Computed values

| Formula | System | Theory | Remark | Result |
|---|---|---|---|---|
| RhF$_{6}$ on B/Rh(111) at an B precoverage of 23.8 atoms/nm² | slab area 1.01 × 10⁻¹⁴ cm² per cell | rev-vdW-DF2 | this method missed its lab check on clean surfaces; the surface itself rearranges; the layer rearranges into a lower form than its reference; an adsorbed state may be short-lived; the layer has a lower arrangement that the search missed | adsorption energy (negative values indicate binding) -7.31 eV |
| HCHO(ads) on CH$_{2}$CHCH$_{2}$-precovered Mo(110) with a CH$_{2}$CHCH$_{2}$ areal density of 2.7 × 10^14 cm⁻² | slab area 1.12 × 10⁻¹⁴ cm² per cell | r2SCAN+rVV10//rev-vdW-DF2 | the same calculation in rev-vdW-DF2 missed its lab check on clean surfaces | adsorption energy (negative values indicate binding) -2.49 eV; ΔE$_{ads}$ relative to the clean surface (positive = weaker adsorption) 0.19 eV |